Calculated properties

DFT (r2SCAN) gives tetragonal Al3 Fe4 [I4/mmm, No. 139] a lowest zone-centre optic mode frequency (negative when imaginary) of 136.8 cm⁻¹.
DFT-PBEsol predicts that B11 TiCu ([100]–[001] shear strain: +3%) has a lowest zone-centre optic mode frequency (negative when imaginary) of 176.3 cm⁻¹.
DFT-PBEsol predicts that monoclinic O1 Rb2 Se2 Zn2 [C2/m, No. 12] (uniaxial strain ∥ [100]: +2%) has a lowest zone-centre optic mode frequency (negative when imaginary) of 67.38 cm⁻¹, an average high-frequency dielectric constant of 4.923 and a polarization-averaged long-wavelength refractive index of 2.219.
r²SCAN+D3(BJ) gives triclinic ICl3 (iodine(III) chloride) [P-1, No. 2] (under an applied pressure of 4 GPa) a lowest zone-centre optic mode frequency (negative when imaginary) of 63.59 cm⁻¹.
DFT (r2SCAN) gives monoclinic Ge2 Pb1 Si5 [Cm, No. 8] (using the Sn2PbSi5 cell parameters) a lowest zone-centre optic mode frequency (negative when imaginary) of 59.52 cm⁻¹.
DFT-PBEsol gives monoclinic ordered Mo0.75W0.25O3 [Cm, No. 8] (+1.2% isotropic strain within the (001) plane) a lowest zone-centre optic mode frequency (negative when imaginary) of 41.42 cm⁻¹, an average high-frequency dielectric constant of 5.754 and a polarization-averaged long-wavelength refractive index of 2.399.
DFT (r2SCAN) predicts that hexagonal In1 Rb1 S4 Y2 [P-6m2, No. 187] has a lowest zone-centre optic mode frequency (negative when imaginary) of 35.75 cm⁻¹, an average high-frequency dielectric constant of 5.678, a polarization-averaged long-wavelength refractive index of 2.383 and an extraordinary minus ordinary refractive index of -0.147.
DFT-PBEsol predicts that orthorhombic CrB4 (chromium tetraboride) [Immm, No. 71] has a lowest zone-centre optic mode frequency (negative when imaginary) of 400.9 cm⁻¹.
PET-MAD-S 1.6 (machine-learned potential) predicts that hexagonal ordered LaCl1.5I1.5 [P-6, No. 174] has a lowest zone-centre optic mode frequency (negative when imaginary) of 65.44 cm⁻¹.
DFT (r2SCAN) gives hexagonal Bi1 P1 Sc2 [P6_3/mmc, No. 194] (under an applied pressure of 1.5 GPa) a lowest zone-centre optic mode frequency (negative when imaginary) of 60.00 cm⁻¹.
DFT-PBEsol gives tetragonal ordered Ti0.5Hf0.5O2 [I4_1/a, No. 88] (using the TiGeO4 cell parameters) a lowest zone-centre optic mode frequency (negative when imaginary) of 66.70 cm⁻¹.
EAM (force field) predicts that tetragonal Cu5 Ni1 Pt2 [I4/mmm, No. 139] (+1% isotropic strain within the (100) plane) has a lowest zone-centre optic mode frequency (negative when imaginary) of 58.48 cm⁻¹.
DFT-PBEsol predicts that C54 niobium disilicide has a lowest zone-centre optic mode frequency (negative when imaginary) of 189.8 cm⁻¹.
vdW-DF-cx gives cubic Li1 Pt1 Sn1 Y1 [F-43m, No. 216] a lowest zone-centre optic mode frequency (negative when imaginary) of 121.9 cm⁻¹.
DFT (r2SCAN) predicts that tetragonal Cu1 Ga1 Hg2 Se4 [I-4, No. 82] ([110]–[001] shear strain: +0.75%) has a lowest zone-centre optic mode frequency (negative when imaginary) of 28.73 cm⁻¹.
SevenNet-0 (machine-learned potential) gives tetragonal Li2 Na1 Nb1 Se4 [I-42m, No. 121] (remark: doubtful: the cells may differ in a second way, such as a distortion that only some of them made, so their differences needn't come from the stated change) a lowest zone-centre optic mode frequency (negative when imaginary) of 41.48 cm⁻¹.
DFT-PBEsol predicts that tetragonal ordered Mg0.8Cd0.2O [I4/m, No. 87] has a lowest zone-centre optic mode frequency (negative when imaginary) of 164.2 cm⁻¹, an average high-frequency dielectric constant of 3.757, an orientation-averaged phonon thermal conductivity at 300 K of 8.729 W/(m·K), an in-plane (⊥ c) lattice thermal conductivity at 300 K of 8.321 W/(m·K), a c-axis κ_lat at 300 K of 9.546 W/(m·K) and an orientation-averaged phonon thermal conductivity at 300 K for isotopically pure material of 8.880 W/(m·K).
DFT-PBEsol gives cubic Al1 Ba1 H6 Na1 [F-43m, No. 216] a lowest zone-centre optic mode frequency (negative when imaginary) of 105.2 cm⁻¹, an average high-frequency dielectric constant of 4.231, a polarization-averaged long-wavelength refractive index of 2.057 and an extraordinary minus ordinary refractive index of 0.000.
DFT-PBEsol gives tetragonal Fr1 Ga1 O2 [I-42d, No. 122] (-2.4% isotropic strain within the (001) plane) a lowest zone-centre optic mode frequency (negative when imaginary) of 40.16 cm⁻¹, an average high-frequency dielectric constant of 3.910, a polarization-averaged long-wavelength refractive index of 1.977 and an extraordinary minus ordinary refractive index of -0.010.
DFT-PBEsol predicts that orthorhombic Cu2 Mg1 Se4 Si1 [Pmn2_1, No. 31] ([010]–[100] shear strain: +6.75%) has a lowest zone-centre optic mode frequency (negative when imaginary) of 41.11 cm⁻¹.
HISS gives orthorhombic Ga2 Ir1 Sc1 [Cmcm, No. 63] a lowest zone-centre optic mode frequency (negative when imaginary) of 77.50 cm⁻¹.
DFT (r2SCAN) gives tetragonal As1 Ga1 In2 P2 [I-4m2, No. 119] (+1.5% isotropic strain within the (001) plane) a lowest zone-centre optic mode frequency (negative when imaginary) of 59.10 cm⁻¹, an orientation-averaged phonon thermal conductivity at 300 K of 22.03 W/(m·K), an in-plane (⊥ c) lattice thermal conductivity at 300 K of 24.38 W/(m·K) and an orientation-averaged phonon thermal conductivity at 300 K for isotopically pure material of 22.20 W/(m·K).
PET-OMat-S (machine-learned potential) predicts that tetragonal B2 Ru2 Tb1 [I4/mmm, No. 139] (uniaxial strain ∥ [110]: -1%) has a lowest zone-centre optic mode frequency (negative when imaginary) of 95.07 cm⁻¹.
DFT (r2SCAN) gives tetragonal Cr1 W5 [P4/mmm, No. 123] a lowest zone-centre optic mode frequency (negative when imaginary) of 90.56 cm⁻¹.